We ran LAK on alpha-Sr2VO4 in I4/mmm and found that its magnetic moment per atom is 0.1 μB/atom.
When rhombohedral intermetallic Y4Zn2Al in #166 is calculated with r2SCAN+SOC (remark: doubtful: it includes the strain energy of another functional's geometry), the formation enthalpy is -0.3 eV per atom.
When monoclinic B5N3As2 in #8 (-1% isotropic strain within the (001) plane) is calculated with GFN1-xTB (tight binding), the strain energy is 2.988 meV/atom and the average in-plane stress (tensile positive) is -5.643 GPa.
When trigonal MgPb3Sn2S6 (magnesium lead tin sulfide) in #156 (-0.5% isotropic strain within the (0001) plane) is calculated with HSE06, the calculated band gap Eg is 0.2 eV.
When rhombohedral Mg2Zn3SSe4 in #160 is calculated with mTASK, the calculated band gap Eg is 3.4 eV.
We ran OFR2 on monoclinic MgHfNbC (magnesium hafnium niobium carbide) in #10 and found that its DOS within ~0.2 eV of EF is 0.642 states/eV per atom.
When rhombohedral intermetallic Sc4Ag2MgAl in #166 is calculated with BEEF-vdW, the calculated band gap Eg is 0.0 eV.
We ran PBEsol on triclinic Ag2BiGaSe4 (silver bismuth gallium selenide) in #1 (Cm-ordered) and found that its DOS within ~0.4 eV of EF is 0.281 states/eV per atom and its ΔE vs. C2/m order is 13.24 meV/atom.
We ran HSE06 on TiPt2Al5 in I4/mmm and found that its DOS within ~0.2 eV of EF is 0.263 states/eV per atom, its G_Hill is 76.50 GPa, its Young's modulus (Voigt–Reuss–Hill average) is 193.1 GPa, its second-order elastic constant C11 is 228.4 GPa, its second-order elastic constant C12 is 69.67 GPa and its second-order elastic constant C13 is 94.64 GPa.
We ran PET-MAD-S 1.6 (machine-learned potential) on tetragonal Cd3BeS3Se in #123 and found that its second-order elastic constant C44 is 42.00 GPa, its polycrystalline Poisson's ratio ν (Hill average) is 0.293, its polycrystalline longitudinal sound velocity is 4.907 km s⁻¹, its vt (polycrystal) is 2.656 km s⁻¹ and its elastic Debye temperature θD is 328.3 K.
We ran r2SCAN-L on orthorhombic intermetallic TiGa2 in #65 (+2.4% [010] uniaxial strain) and found that its DOS within ~0.2 eV of EF is 0.442 states/eV per atom.
When NbWMn4 in P-3m1 is calculated with PBEsol, the second-order elastic constant C33 is 460.8 GPa, the second-order elastic constant C44 is 94.03 GPa, the polycrystalline Poisson's ratio ν (Hill average) is 0.346, the polycrystalline longitudinal sound velocity is 6.219 km s⁻¹, the vt (polycrystal) is 3.020 km s⁻¹ and the elastic Debye temperature θD is 437.1 K.
We ran r²SCAN on monoclinic WS3 (tungsten sulfide) in #14 and found that its directionally averaged hole effective mass (harmonic mean) is 1.283 m₀.
When orthorhombic ordered InTe0.5Se0.5 in #69 (-0.75% isotropic strain within the (010) plane) is calculated with vdW-DF-cx, the V/N is 30 Å3/atom.
When cubic intermetallic TaMo15 in #221 (+1.5% equibiaxial strain in (001), other strain components zero) is calculated with r²SCAN, the mean NN distance is 2.754 Å, the shortest Ta–neighbor distance in the first coordination shell is 2.779 Å and the distance from Ta to its farthest first-shell neighbor is 2.779 Å.
When tetragonal intermetallic TaPd2Cu in #139 is calculated with HISS, the min. optical phonon freq. at Γ (imag. as negative) is 142.2 cm^-1.